Computed values

* ordered Ga0.125Al0.875N in Cm, substitutional Pb impurity at the Ga site (Pb_Ga), an ordered alloy: r2SCAN with HSE06 band edges (remark: this method missed its lab check on levels) ZPL for capture of a valence-band hole (initial charge state 0) 3.42 eV, Franck–Condon shift for hole capture at charge 0 0.80 eV, average vibrational quantum for hole capture by a center of charge 0 74 meV, Huang–Rhys factor S (lower bound, hole capture, q = 0) 10.9, classical nonradiative hole-trapping barrier (defect charge 0 before capture) 2.15 eV, PL band width W(300 K) for hole capture by the 0 state 0.60 eV
* α-quartz germanium(IV) oxide in P3_121, substitutional Cu impurity at the Ge site (Cu_Ge): DD-RSH-CAM (remark: this method missed its lab check on levels) zero-phonon line (ZPL) for electron capture at q = 0 4.23 eV, lattice reorganization energy λ (e⁻ capture, initial q = 0) 1.70 eV, average phonon energy for electron capture in charge state 0 59 meV, classical activation energy for non-radiative electron capture by a centre of charge 0 0.94 eV, emission peak energy for radiative electron capture in charge state 0 2.53 eV, emission FWHM at 300 K for electron capture in charge state 0 0.83 eV